Formula & Symmetry & System & Theory & Atomic volume [Å³ per atom] \\
\hline
LiFeP & P4/nmm & +3% uniaxial strain along [110] & PBEsol & 13.3 \\